First-principles data

BaPb (space group Cmcm), r2SCAN-optimized geometry with lattice parameters c < a < b by PBEsol + Boltzmann transport with a constant mean free path (remark: the same calculation in r2SCAN missed its lab check; so anisotropic that a polycrystal's value can lie far from the mean) → 1/(e·abs(mean R_H)) at 295 K 0.369 ×10²² cm⁻³, Hall mobility per nanometre of carrier mean free path (T = 295 K) 3.41 cm2/V·s
hydroxylated anatase TiO2(001), with 4.7 terminal OH per nm², N atom (in C6H6N; bonded to H and C, and to Ti of the surface) of the adsorbed product of the step OH* + aniline → NHPh* + H2O, coverage 0.78 per nm² by r2SCAN+rVV10 (remark: the real surface's full reconstruction is left out; the product may have lower forms) → nitrogen–hydrogen bond length 1.02 Å, nitrogen–carbon bond length 1.38 Å, r(N_ads–Ti_surf) 1.90 Å, z − z(top heavy atom of the adsorbate-free surface) 0.2 Å
aqueous Ge(OH)3-GeH3, before any attack on the bond shown by the dash by ωB97M-V/SMD//B3LYP-D4 → Ge-Ge Wiberg bond order (bond to the leaving group) 0.90, IAO partial charge of the central Ge 1.37 e, q_IAO(leaving Ge) 0.26 e, energy of the highest occupied molecular orbital -9.989 eV, ε_LUMO (orbital may be diffuse) 0.733 eV
reaction 2 Co(acac)2(g) + 9 Al(CH3)3(g) → Co2Al9(s) + 5/6 CH3CHCH2(g) + 21/2 C2H4(g) + 8 CO(g) + 31/2 CH4(g), acac: acetylacetonate by rev-vdW-DF2 (remark: this method missed its lab check, putting depositions too far uphill) → reaction energy from total electronic energies 4.56 eV, reaction Gibbs energy at 200 °C with all gaseous species at partial pressures of 1 bar -10.01 eV, reaction Gibbs energy at 300 °C with all gaseous species at partial pressures of 1 bar -12.84 eV, reaction Gibbs energy at 400 °C with all gaseous species at partial pressures of 1 bar -15.60 eV
ferroelectric SrBi2Ta2O9, gallium dopant on a bismuth site by DFT-r2SCAN → r_min(Ga–O), charge state q = 0 1.88 Å, off-center distance of the Ga dopant, charge state 0 1.53 Å, r_min(Ga–O), charge state q = -2 2.28 Å, off-center distance of the Ga dopant, charge state -2 0.12 Å
cyclo[CH2CH2CHCHCH] adsorbed on Mo/Si-terminated tetragonal MoSi2(110) by optB88-vdW//rev-vdW-DF2 (remark: the same calculation in rev-vdW-DF2 missed its lab check) → ΔE_form (ref. CH4(g) and H2(g)) 4.10 eV
the gas-phase dissociative ionization e⁻ + BBr3(py) → BBr2(py)⁺ + Br + 2 e⁻, py: pyridine by r2SCAN-D4//ωB97X-D3(BJ) (remark: not checked against measurements) → thermodynamic threshold energy at 0 K 9.05 eV
transfer of an hfac ligand from adsorbed Zn(C2H5)(hfac) to the Ru(0001) surface to leave adsorbed Zn(C2H5), hfac: hexafluoroacetylacetonate by harmonic transition-state theory on RPBE//rev-vdW-DF2 (remark: the saddle has no imaginary mode on a rigid slab) → log10(k_f/s⁻¹) at 200 °C 13.0, log10(k_f/s⁻¹) at 300 °C 13.1, log10(k_f/s⁻¹) at 400 °C 13.1, log10 k_b (s⁻¹ per site, unit coverages) at 300 °C 8.9, log10 of the reaction probability per gas-surface collision at 300 °C -5.6
cassiterite (SnO2), palladium interstitial, chemical potentials referenced to the elemental phases by DFT-HSE06 (remark: a lower state may be missing; a hybrid suits this metal reservoir poorly; not checked against measurements) → defect formation energy at mid-gap 2.28 eV, equilibrium charge state for a mid-gap Fermi level 2 e, E_form at the VBM (q = +4) -2.37 eV, E_form at the VBM (q = +3) -1.77 eV, E_form at the VBM (q = +2) -0.58 eV, E_form at the VBM (q = +1) 1.75 eV
unmodified gold (111), ordered monolayer of the thiol C4H10S (R-SH → RS* + ½ H2, R = butyl) by r2SCAN+rVV10 on rev-vdW-DF2 geometries (remark: not checked against measurements; without the metal adatoms that real thiolates bind; without the herringbone reconstruction; a small difference, which magnifies errors) → ΔE per added molecule (3.92 → 4.58 molecules/nm², ΔE < 0 favorable) -0.9 eV, ΔE per added molecule (4.58 → 5.49 molecules/nm², ΔE < 0 favorable) 0.1 eV
an isolated pair of neutral Be and Ne atoms, lowest electronic state found, relative to the separate atoms by scalar-relativistic Hartree-Fock (remark: not checked against measurements) → V(r = 0.25 Å) 638.6 eV, V(r = 0.3 Å) 439.8 eV, V(r = 0.35 Å) 322.5 eV, V(r = 0.4 Å) 249.1 eV, V(r = 0.45 Å) 193.3 eV, V(r = 0.5 Å) 147.0 eV
gas-phase reaction PCl2 → PCl + Cl by PBE0-D3(BJ) → P-Cl bond length to the leaving ligand in the reactant 2.034 Å, total Mayer-Wiberg bond order to the leaving ligand 1.05, k_rel (relaxed force constant) of the bond undergoing dissociation 269 N/m, net Bader charge on the leaving group in the reactant -0.56 e, unrelaxed electronic dissociation energy 334 kJ/mol
(101)-oriented α-cristobalite SiO2 with a single-silanol surface concentration of 4.9 × 10¹⁴ cm⁻², C atom (in C12H31AlN3; bonded to 3 H and C; 1.6 Å above the adsorbate-free surface's top heavy atom; one of 3 alike) of reacted Al(NEt2)3 (turned into C12H31AlN3 (with H from the slab, on O)), areal coverage of 0.61 per square nanometer by PBEsol ΔSCF on r2SCAN+rVV10 geometries (remark: its lab check passed, but had no case like this; other products may be lower) → C 1s XPS binding energy referred to the vacuum level of the surface before adsorption and calibrated to a single measured peak 290.02 eV
Rh (space group Fm-3m), C atoms randomly occupying interstitial sites, N_defects/N_sites = 5.8/100, static ions, directional average by LDA + Kubo-Greenwood on PBEsol geometries (remark: not checked against measurements) → residual (zero-temperature) resistivity 9.3 micro-ohm cm, concentration-normalised residual resistivity of the defects 1.6 μΩ cm per % of sites
reaction of BCl3 with Si2H6 to form BCl2SiH3 and SiH3Cl in the gas phase by transition-state theory with Eckart tunneling on ωB97M-V//ωB97X-D3(BJ) (remark: not checked against measurements) → log₁₀ reaction probability per collision (100 °C, high-pressure limit) -26.6, log₁₀ reaction probability per collision (200 °C, high-pressure limit) -22.1, log₁₀ reaction probability per collision (300 °C, high-pressure limit) -19.1, log₁₀ reaction probability per collision (400 °C, high-pressure limit) -17.0
rutile (100) TiO2/GeO2 SL, 3/1 cation-plane stacking, zero stress, P2/m symmetry by DFT-PBEsol (remark: not checked against measurements) → lowest Γ-point optical phonon frequency (24-atom cell, no LO-TO splitting) 66 1/cm, highest Γ-point optical phonon frequency (24-atom cell, without LO-TO splitting) 797 1/cm